Computed values

Q: What does PBEsol on HSE06 geometries give for Au on Si's site next to interstitial Fe in diamond cubic Si in Fd-3m (charge +1, spin 1, about Cs symmetry, nucleus: Fe with 9 Si at 2.42 to 2.86 Å and 1 Au at 2.59 Å, part of the defect and with the most spin) (remark: transition-metal guests' couplings missed their lab check; another electronic state than HSE06's; may be spin-contaminated; the orbital term is left out, and may be large)?
A: The isotropic component of the ⁵⁷Fe A tensor is -1.73 MHz and the anisotropic ⁵⁷Fe hyperfine coupling constant b (A∥ = a + 2b) is -0.30 MHz.

Task: estimate the RPBE//rev-vdW-DF2 result for the reaction ZrCp2Cl2* + AlCl2* → ZrCp2Cl* + AlCl3* on Al-terminated D023-ZrAl3(110) (remark: a lower minimum lies just before the saddle).
Answer: E$_{act}$ vs. separately adsorbed reactants 0.32 eV

Task: estimate the r2SCAN meta-GGA result for Si on Y's site next to a vacancy of O in cubic Y2O3 in Ia-3 (charge +2, C1 symmetry, local vibrational mode: the 3rd highest of 4, mainly a stretch of O-Si).
Answer: fraction of the mode's kinetic energy on an O atom 1.69 Å from the defect's Si (larger fraction of 2 such atoms) 0.54, mode kinetic energy fraction on the defect Si 0.35, mode kinetic energy fraction on O at 1.68 Å from the defect's Si 0.02, fraction of the mode's kinetic energy on an O atom 1.69 Å from the defect's Si (smaller fraction of 2 such atoms) 0.02 and angle of the mode eigenvector to a ⟨111⟩ axis at the defect's silicon atom 21 °

Q: What does PBEsol on r2SCAN+rVV10 geometries give for an isolated slab with 5 metal-atom layers built from bulk ferroelectric Pca21 ZrO$_2$ in the (111) orientation (P ∥ c, 2 H$_2$O(ads) per face, 46 Å² cell) (remark: not checked against measurements; it may have no barrier to the lower form; sensitive to the arrangement of H; only metastable)?
A: The vacuum level on the side the polarization points toward minus that on the opposite side is -0.91 eV.

Task: estimate the r2SCAN+rVV10 result for the reaction Si-O + H2 → Si-H + H-O of one molecule with one Si-O bond in densified form of amorphous SiO$_2$ (one scissile bond of 1.65 Å selected for a low-lying transition state, with 4 O around the target Si and 2 Si around the leaving O, whose other bond is at 124° to it) (remark: the glass is a bond-switching model).
Answer: ZPE correction to the energy of the unreacted molecule next to the bond (relative to the free gas and bare glass) 0.14 eV, zero-point correction to E$_{TS}$, with the free gas and the empty glass as reference 0.12 eV and zero-point vibrational energy correction to the reaction energy (isolated molecule and bare glass as reactants) 0.27 eV

Q: What does r2SCAN+rVV10 give for a C atom (bonded to 3 H and N; C-N 1.45 Å; one of 4 alike) of intact adsorbed Hf(NMe2)4 on hydroxylated w-ZnO(0001) with a bridging OH coverage of 5.6 nm⁻² (θ = 0.92 nm⁻²) (remark: the slab has an unscreened polarization field; a bond of the surface opens)?
A: The shortest C–H bond length is 1.09 Å, the maximum C–H bond length is 1.10 Å and the z − z(top heavy atom of the adsorbate-free surface) is 4.4 Å.

Q: What does harmonic transition-state theory on rev-vdW-DF2 give for hfac* + H$_2$O$_2$* → Hhfac* + OOH* on Cu(111) (Hhfac: hexafluoroacetylacetone (enol), hfac: hexafluoroacetylacetonate) (remark: this method missed its lab check on barriers)?
A: The log10 k$_b$ (s⁻¹ per site, unit coverages) at 300 °C is 12.7.

Q: What does r2SCAN meta-GGA give for an O atom (of a hydroxyl; neighbours Zn at 2.08 Å (which has 4 O), Zn at 2.08 Å (4 O), In at 2.17 Å (6 O); H at 0.987 Å; 0.99 Å from the defect) at interstitial H (charge +1; as a hydroxyl; nearest metals Zn at 2.5 Å, Zn at 2.5 Å, In at 2.6 Å, In at 2.7 Å and In at 2.8 Å) in amorphous In-Ga-Zn-O (In:Ga:Zn = 1:3:2) (remark: such values missed their lab check; a learned potential made the glass)?
A: The ¹⁷O QCC (C_Q) is -5.06 MHz and the η$_Q$ is 0.26.